Calculated properties

formula & space group & system & functional & remark & result \\
\hline
(010) ordered Cd₀.₅Zn₀.₅O surface & Cmc2₁, orthorhombic & 19.0 Å film & r2SCAN+SOC & - & IP 5.43 eV \\
Ta₃Te₅Se & Cm, monoclinic & - & r2SCAN+D3(BJ) & - & average bond length from Te to its 3 closest atoms 2.809 angstrom; average bond length from Se to its 3 closest atoms 2.587 angstrom \\
(110) Cr₃Si₄ surface & I4/mmm, tetragonal & 6.4 Å film & PBEsol & - & computed bandgap energy 0.00 eV \\
V2Pd3 & I4/mmm & (110) surface, 7.6 Å film & r2SCAN & doubtful: the cells may be in different spin or electronic states, so their differences needn't come from the stated change & vacuum work function 4.24 eV \\
ordered In₀.₃₇₅Ga₀.₃₇₅Al₀.₂₅Sb & Cm, monoclinic & neutral vacant Ga site (site 1 of 3), 48-atom cell & PBEsol+D3(BJ) & - & computed ε(lowest unoccupied) − ε(highest occupied) 0.000 eV \\
calcium pyroantimonate (Ca₂Sb₂O₇) & Fd3̄m, cubic & neutral Ca on the Sb site, 44-atom cell, from the pure elements & MACE-MPA-0 (machine-learned potential) & - & formation energy E_f 1.54 eV \\
Hf3TaS7Se & P3m1 & Br substituting for S (site 4 of 7), 1 in 28 & LDA & doubtful: it includes the strain energy of another functional's geometry & ΔE_sub -0.41 eV \\
FeRhSe₂ & P4̄m2, tetragonal & - & LDA & - & density of electronic states g(E) within roughly 0.2 eV on either side of the Fermi level 0.441 states/eV per atom; mean carrier speed at the Fermi energy 4.006 10⁵ m/s \\
Sc₅NCl₈ & C2/m, monoclinic & neutral vacant Sc site (12-fold site), 28-atom cell, from the pure elements & LDA & doubtful: it includes the strain energy of another functional's geometry & formation energy E_f 2.94 eV \\
Heusler HfAu₂In & - & - & HLE17 & - & density of electronic states g(E) within roughly 0.4 eV on either side of the Fermi level 0.372 states/eV per atom \\
AuAs₂F₁₂ & P1̄, triclinic & substitutional Se impurity at the F site (site 5 of 6), 1 in 24 & r2SCAN+D3(BJ) & - & unit cell dimension a 5.181 angstrom; b-axis lattice constant 5.321 angstrom; unit cell dimension c 8.767 angstrom; mean dopant–nearest-neighbour distance 2.376 angstrom; relative variation of the volume per atom 7.090 % \\
Ru2IrO6 & P-3m1 & (10-11) surface, 11.2 Å film & PBEsol & - & density of electronic states g(E) within roughly 0.2 eV on either side of the Fermi level 0.369 states/eV per atom \\
Y₇ScSi₈ & Pmm2, orthorhombic & middle pair & HSE06 & doubtful: it includes the strain energy of another functional's geometry & pair binding energy (negative = bound) -0.043 eV \\
PdPt₃Cu₄ & Im3̄m, cubic & - & N12 & doubtful: it includes the strain energy of another functional's geometry & mixing enthalpy with respect to Pm3̄m PdCu and Pm3̄m PtCu -6.624 meV per atom \\
(101) CaLa₂Cu₂O₆ surface & I4/mmm, tetragonal & 7.4 Å film & PBEsol & - & E_surf 0.98 J/m^2 \\
Ba2PdCu3Sb4 & P-4m2 & neutral Ba vacancy, 30-atom cell, from the pure elements & r2SCAN & - & formation energy E_f 3.99 eV \\
Pd₄Cu₃As & I4/mmm, tetragonal & neutral Pd on the As site, 32-atom cell & r2SCAN & - & average outward displacement of the defect's nearest neighbors 0.037 angstrom; maximum atomic displacement in the host lattice 0.189 angstrom \\
FePtNi₆ & P6̄m2, hexagonal & - & PBEsol+DMFT & - & maximum long-time d-shell magnetic moment in the paramagnetic phase 2.754 Bohr magnetons; maximum equal-time d-shell moment 2.916 Bohr magnetons \\
MnNiCu₂ & I4/mmm, tetragonal & - & HSE06 & - & net magnetic moment μ 1.21 μB/atom \\
BaGa2O4 & P6322 & - & SOGGA11 & - & electron band mass 0.44 mₑ \\
BiTe₂Br₄ & P1̄, triclinic & substitutional I impurity at the Te site (site 2 of 2), 1 in 8 & PBEsol+D3(BJ) & - & total spin moment m_s of the cell 1 Bohr magnetons; maximum local spin moment 0.356 Bohr magnetons \\
(112̄0) Y₂PTe surface & P6₃/mmc, hexagonal & 4.1 Å film & HSE06 & doubtful: it includes the strain energy of another functional's geometry & E_surf 0.92 J/m^2 \\
(100) Ta₂SnSe₄ surface & Imm2, orthorhombic & 8.5 Å film & HSE06 & - & density of electronic states g(E) within roughly 0.2 eV on either side of the Fermi level 0.303 states/eV per atom \\
Fe₃Pd₁₃ & Amm2, orthorhombic & - & PBEsol & - & density of electronic states g(E) within roughly 0.4 eV on either side of the Fermi level 0.978 states/eV per atom; spin polarization near the Fermi level -31.76 %; maximum local spin moment 3.314 Bohr magnetons \\